HSE06 run on InBr2 (space group Pnna), (001) surface plane, slab thickness = 15.5 Å finished: surface energy γ = 0.02 J m-2
EAM (force field) run on TaMo5 (space group P-3m1), (10-10) surface plane, slab thickness = 3.9 Å finished: surface energy γ = 2.54 J m-2
HSE06 run on VSiSb (space group P4/nmm), (100) surface plane, slab thickness = 8.8 Å (remark: doubtful: it includes the strain energy of another functional's geometry) finished: surface energy γ = 1.46 J m-2
r²SCAN+SOC run on Hf4RhCu (space group P4/mmm), (110) surface plane, slab thickness = 9.0 Å (remark: doubtful: it includes the strain energy of another functional's geometry) finished: surface energy γ = 1.97 J m-2
HISS run on Sc5Ru4Rh (space group P4/mmm), (110) surface plane, slab thickness = 6.7 Å (remark: doubtful: it includes the strain energy of another functional's geometry) finished: surface energy γ = 2.22 J m-2
LDA+U run on MnFe2F8 (space group I-42m), (101) surface plane, slab thickness = 8.7 Å (remark: not the ground state; doubtful: it includes the strain energy of another functional's geometry) finished: surface energy γ = 0.68 J m-2
PET-OMat-S (machine-learned potential) run on Ru5Ir (space group P-62m), (10-10) surface plane, slab thickness = 12.1 Å finished: surface energy γ = 3.27 J m-2
r²SCAN+SOC run on Sr2Cu (space group I4/mcm), (101) surface plane, slab thickness = 7.7 Å (remark: doubtful: it includes the strain energy of another functional's geometry) finished: surface energy γ = 0.43 J m-2
SevenNet-0 (machine-learned potential) run on Ba3O (space group Cmme), (110) surface, 12.0 Å film finished: surface energy γ = 0.15 J m-2
r2SCAN run on Ba8CuGa2 (space group C2/m), (001) surface plane, slab thickness = 15.0 Å finished: surface energy γ = 0.41 J m-2
PET-MAD-S 1.6 (machine-learned potential) run on La3ScZn4 (space group P4/mmm), (110) surface plane, slab thickness = 7.4 Å finished: surface energy γ = 0.91 J m-2
HSE12 run on VNi3 (space group Pmmn), (100) surface plane, slab thickness = 8.1 Å (remark: doubtful: it includes the strain energy of another functional's geometry) finished: surface energy γ = 2.38 J m-2
optB86b-vdW+SOC run on IrCoGe2 (space group Fm-3m), (110) surface plane, slab thickness = 6.3 Å (remark: doubtful: it includes the strain energy of another functional's geometry) finished: surface energy γ = 0.89 J m-2
SevenNet-l3i5 (machine-learned potential) run on Sc3SnO (space group P4/mbm), (100) surface plane, slab thickness = 9.2 Å (remark: doubtful) finished: surface energy γ = 1.25 J m-2
PBEsol run on U2SbN2 (space group I4/mmm), (101) surface plane, slab thickness = 10.9 Å finished: surface energy γ = 1.48 J m-2
HSE06 run on Zr3Ir2AuAl3 (space group P-62m), (10-10) surface plane, slab thickness = 6.3 Å (remark: doubtful: it includes the strain energy of another functional's geometry) finished: surface energy γ = 2.29 J m-2